compound	space group	functional	calculated band gap Eg [eV]
BaFeOsP2	I-4m2	HSE	0.0
KNaCuBr₃	P2₁/m	HSE	3.7